With HSE, we obtain for a Na_V center in shcherbinaite (vanadia) (1 in 8) a theoretical maximum gap around the Fermi energy of 3.194 eV, a theoretical E_LUMO − E_HOMO of 3.194 eV, a total magnetic moment per cell of 2 μ_B and a maximum local spin moment of 0.862 μ_B. Measurements on undoped V2O5 (Pmmn) find a band gap of 2.23 eV. With HSEsol, we obtain for a neutral As vacancy (site 2 of 2) in Hg2AsCl2 (C2/m) (40-atom cell) (remark: doubtful) a theoretical maximum gap around the Fermi energy of 1.319 eV and a total magnetic moment per cell of 1 μ_B. Calculations on a Sn_Ge center in LiNbO3-type zinc metagermanate (1 in 8) with evGW0@r2SCAN yield a theoretical maximum gap around the Fermi energy of 3.975 eV and a theoretical E_LUMO − E_HOMO of 3.975 eV. Calculations on a Ta_V center in H2VO3 (C2/c) (12.5% Ta) with r2SCANh (remark: doubtful) yield a theoretical maximum gap around the Fermi energy of 1.244 eV.